(10-11) TiO2 surface [P3121, no. 152], thickness t = 3.9 Å by GGA-PBEsol → conduction band minimum below the vacuum level 4.80 eV [measured: TiO2 (phase not stated): electron affinity 4.1 eV]
SrCaTi2O6 [I-42m] by GGA-PBEsol → computed max. energy gap near EF 2.202 eV, computed occupied-unoccupied gap 2.202 eV
(100) Cu2CoO3 surface [Pmmn, no. 59], thickness t = 5.7 Å by GGA-PBE (remark: not the ground state) → magnetization M 0.41 μ_B/atom
AuCuIn8 [C222], (010) surface, 11.9 Å film by DFT-LDA → work function Φ 4.08 eV
(11-20) wurtzite MgSe surface [P63mc, no. 186], thickness t = 8.4 Å by DFT-LDA → ionization energy 6.53 eV
Fe9Co7 [Pm-3m], Zn substituting for Fe (next to 8 Fe), 1 in 18 by GGA-PBEsol → lattice parameter along the a axis 5.609 angstrom, average of the 8 shortest interatomic distances from the doping site 2.470 angstrom, volume change per atom 0.454 %
Li2GeO3 [Cmc21], (100) surface, 9.6 Å film by WC (remark: doubtful: it includes the strain energy of another functional's geometry) → E_surf 0.69 J m-2
RuNiAl3 [I4mm], (110) surface, 4.3 Å film by GGA-PBEsol → work function Φ 4.70 eV
(001) TaNb2C3 surface [I4/mmm, no. 139], thickness t = 6.7 Å by GGA-PBEsol → E_surf 1.78 J m-2
GeC3Si4O16 [C2, no. 5] by GGA-PBE → volumetric mass density 2.823 g/cc, average nearest-neighbor distance 1.482 angstrom, lattice parameter along the a axis 14.61 angstrom, unit-cell edge length b 6.534 angstrom, lattice parameter c 6.581 angstrom, β angle of the conventional unit cell 116.7 °
MgPdO2 [R-3m], (10-10) surface, 3.5 Å film by DFT-LDA → average DOS within approximately ±0.2 eV of the Fermi level 0.774 states/eV per atom
wurtzite AlP [P63mc], (10-10) surface, 6.7 Å film by r2SCAN meta-GGA (remark: doubtful: it includes the strain energy of another functional's geometry) → E_surf 0.90 J m-2